Simulation summary

According to r²SCAN, PdPt2P [Cmcm] has an electric field gradient (EFG) Vzz at phosphorus nuclei of 2.24 ×10²¹ V/m² and an electric field gradient asymmetry η at the phosphorus nucleus of 0.37.
According to r²SCAN, ordered Sc3PTe1.5Se0.5 [C2/m] has an electric field gradient (EFG) Vzz at phosphorus nuclei of -0.40 ×10²¹ V/m², an electric field gradient asymmetry η at the phosphorus nucleus of 0.19, an electric field gradient (EFG) Vzz at selenium nuclei of -2.39 ×10²¹ V/m² and an electric field gradient asymmetry η at the selenium nucleus of 0.83.
According to r²SCAN, HfZr2NiRu2Al3 [Amm2] has an electric field gradient (EFG) Vzz at ruthenium nuclei of 10.0 ×10²¹ V/m², an electric field gradient asymmetry η at the ruthenium nucleus of 0.10, a Ru NQCC (absolute value) of 111 MHz and a maximum ruthenium nuclear quadrupole resonance (NQR) frequency of 33.3 MHz.
According to r²SCAN, Y2Rh3PdIn2 [P3m1] has an electric field gradient (EFG) Vzz at palladium nuclei of -2.95 ×10²¹ V/m², an electric field gradient asymmetry η at the palladium nucleus of 0.00, a Pd NQCC (absolute value) of 47.1 MHz and a maximum palladium nuclear quadrupole resonance (NQR) frequency of 14.1 MHz.